H-covered Si(110) with one adatom bound to each topmost Si, etch step (*Si)Si(OH)3 + H2O(g) + H2O(g) → *SiH + H2O(g) + Si(OH)4(g) (H2O breaking the last Si-Si back bond, with a second H2O as the proton's relay; once the site has reacted with 2 H2O), in-plane cell area of 1.25 nm² | RPBE//r²SCAN+rVV10 (remark: r2SCAN+rVV10 missed its lab check on barriers; a lower path may exist; in some methods the barrier is that of a needless saddle; the relay never takes the proton) | activation barrier (from the adsorbed state) 1.39 eV | transition-state energy (relative to the separated reactants) 0.94 eV | overall barrier (largest rise from any state to a later one, desorption included) 1.39 eV
amorphous SiO$_2$ bearing 1.4 free OH groups per nm², ligand transfer O* + Hacnac → O-H* + acnac* (acnac = 4-iminopent-2-en-2-olate), which hands acnac to a top Si atom (originally bonded to 4 O), cell area 1.45 nm² | ωB97M-V//r²SCAN+rVV10 (remark: not checked against measurements; a higher saddle may lie on the way; another Si also takes a fifth neighbour, which the equation doesn't show; one patch of a glass that a learned potential made; the barrier may be largely the molecule's release from another site; the site is in a strained three-membered ring; the surface is metastable, as it has a lower form) | activation barrier (from the adsorbed state) 2.11 eV | transition-state energy (relative to the separated reactants) -0.23 eV | reverse barrier 0.97 eV
zinc-blende ZnS(110), with one H$_2$S for each top Zn, a third of them split into SH and H, reaction S-H* + SiH3(NiPr2) → S-SiH3* + HNiPr2 (first ligand exchange), surface supercell of 1.22 nm² | ωB97M-V//r²SCAN+rVV10 (remark: r2SCAN+rVV10 missed its lab check on barriers; a barrierless path may exist; a lower path may exist; the reference surface relaxed to a lower form) | activation barrier (from the adsorbed state) 0.53 eV | transition-state energy (relative to the separated reactants) -0.02 eV | reverse barrier (from the adsorbed products) 0.75 eV
(10$\bar{1}$0)-oriented AlN with one Al–OH bond per surface Al and one N–H bond per surface N, etch step *Al + *OH + HF(g) + NH3(g) → *Al-F + H2O(g) + NH3(g) (HF turning OH into H2O, with NH3 as the proton's relay), in-plane cell area of 0.93 nm² | HSE06-D3(BJ)//r²SCAN+rVV10 (remark: not checked against measurements; a higher saddle may lie on the way; the saddle covers only a later part of the step; the surface is metastable, as it has a lower form) | activation barrier (from the start of the path) 0.49 eV | transition-state energy (relative to the separated reactants) -0.89 eV | overall barrier (largest rise from any state to a later one, desorption included) 1.01 eV
H-covered GaN(0001), reaction B(C2H5)3(g) + H* → B(C2H5)2* + C2H6(g) (exchange with a surface group; the molecule's C atom bonds to the surface group's H atom, and the rest of the molecule stays on the surface) at a surface Ga atom, H on three top atoms in four, 1.05 nm² cell | RPBE//r²SCAN+rVV10 (remark: not checked against measurements; a lower path may exist) | activation barrier (from the adsorbed state) 1.81 eV | transition-state energy (relative to the separated reactants) 2.27 eV | reverse barrier (from the adsorbed products) 1.24 eV | overall barrier (largest rise from any state to a later one, desorption included) 2.27 eV
H-covered Si$_{0.5}$Ge$_{0.5}$(100) surface (2×1, 1 H on each dimer atom), etch step (*Si)2(*SiH)Ge(OH) + H2O(g) + H2O(g) → (*Si)2Ge(OH)2 + *SiH2 + H2O(g) (H2O breaking the Ge-Si dimer bond, with a second H2O as the proton's relay), Ge site with initial bond lengths Ge-O 1.81 Å and Ge-Si 2.40, 2.41, 2.46 Å, breaking the 2.46 Å bond, 1.22 nm² cell | r²SCAN+rVV10 (remark: this method missed its lab check on barriers; a lower path may exist; one random arrangement of the alloy; the saddle may be that of another motion) | activation barrier (from the adsorbed state) 1.59 eV | transition-state energy (relative to the separated reactants) 0.56 eV | reverse barrier (from the adsorbed products) 1.25 eV
pristine rutile TiO$_2$(110), ligand transfer O* + PCl3 → O-PCl2* + Cl*, which hands Cl to a top Ti atom (originally bonded to 5 O), cell area 1.15 nm² | HSE06-D3(BJ)//r²SCAN+rVV10 (remark: not checked against measurements; a higher saddle may lie on the way; a lower path may exist; a spin crossing wasn't calculated; its electronic state is in doubt; other bonds change too; sensitive to the slab's thickness; the saddle covers only a later part of the step; the surface has already gained unpaired spins) | activation barrier (from the adsorbed state) -0.01 eV | overall barrier (largest rise from any state to a later one) 0.00 eV
Ge(100)-(2×1):F with one F per dimer atom, etch step (*Ge)2(*GeF)GeF + HF(g) → (*Ge)2GeF2 + *GeHF (HF breaking the Ge-Ge dimer bond), in-plane cell area of 1.28 nm² | HSE06-D3(BJ)//r²SCAN+rVV10 (remark: r2SCAN+rVV10 missed its lab check on barriers) | activation barrier (from the adsorbed state) 1.40 eV
amorphous SiOCN with 11% H (modelled as Si40O40N18C10H14), reaction Si-C + HBr → Si-Br + H-C of one molecule with one Si-C bond, at the bond with the lowest transition state found | PBE0-D3(BJ) on r²SCAN+rVV10 geometries (remark: barely checked against measurements; the glass is a bond-switching model; probably about 0.2 eV too low, to judge by coupled cluster on molecules) | activation barrier (from the molecule's lowest state beside the bond) 1.13 eV
4H-SiC(0001) surface with each topmost Si atom terminated by one H atom, etch step (*C)SiH3 + *Si-H → *C-*Si + SiH4(g), where the two that stay were already bonded before the step (SiH4 leaving, with a neighbour's H; once the site has reacted with 2 H2), in-plane cell area of 0.98 nm² | r²SCAN+rVV10 (remark: this method missed its lab check on barriers; on the hexagonally stacked one of this polytype's two terraces) | activation barrier 1.22 eV | overall barrier (largest rise from any state to a later one, desorption included) 1.22 eV
bare Al(111), reaction Ta(NMe2)5 → Ta(NMe2)4* + NMe2* (dissociative adsorption), 1.10 nm² cell | RPBE//r²SCAN+rVV10 (remark: r2SCAN+rVV10 missed its lab check on barriers; a lower path may exist; the saddle may be that of another motion) | activation barrier (from the adsorbed state) 0.79 eV | transition-state energy (relative to the separated reactants) 1.12 eV | overall barrier (largest rise from any state to a later one) 1.12 eV
(0001) surface of β-Si$_3$N$_4$ covered with NH$_2$ (6.0 nm⁻²) and NH (6.0 nm⁻²), reaction N-SiH2(NEt2)* + NH3 + NH3 → N-SiH2(NH2)* + HNEt2 + NH3 (co-reactant's ligand exchange; following N-H* + SiH2(NEt2)2 → N-SiH2(NEt2)* + HNEt2; the grafted Si is bonded to one NH of the surface), simulation cell of area 1.50 nm² | r²SCAN+rVV10 (remark: this method missed its lab check on barriers) | activation barrier (from the adsorbed state) 1.13 eV | transition-state energy (relative to the separated reactants) 0.43 eV | reverse barrier (from the adsorbed products) 1.05 eV
hydroxylated α-Al$_2$O$_3$(0001) surface (15.3 bridging OH nm⁻²), reaction O-AlMe2* + N2O → O-AlMe(OMe)* + N2 (oxidant's insertion; following O-H* + AlMe3 → O-AlMe2* + CH4; the grafted Al is bonded to one O and one OH of the surface), surface supercell of 1.37 nm² | rev-vdW-DF2//r²SCAN+rVV10 (remark: not checked against measurements) | activation barrier (from the adsorbed state) 1.38 eV | transition-state energy (relative to the separated reactants) 1.08 eV | reverse barrier (from the adsorbed products) 4.27 eV | overall barrier (largest rise from any state to a later one, desorption included) 1.38 eV
ZnF$_2$ (110) surface, ligand transfer F* + AlCl2(CH3) → Cl* + AlFCl(CH3), which hands Cl to a top Zn atom (originally bonded to 5 F), cell area 1.65 nm² | ωB97M-V//r²SCAN+rVV10 (remark: r2SCAN+rVV10 missed its lab check on barriers; no saddle was found) | activation barrier (from the adsorbed state) 2.16 eV
otherwise bare InP(110), reaction AsH2C(CH3)3(g) + Cl* → AsHC(CH3)3* + HCl(g) (exchange with a surface group; the molecule's H atom bonds to the surface group's Cl atom, and the rest of the molecule stays on the surface) at a surface In atom, with an H-terminated P neighbour, 1.47 nm² supercell | HSE06-D3(BJ)//r²SCAN+rVV10 (remark: not checked against measurements; no saddle was found) | activation barrier (from the adsorbed state) 1.78 eV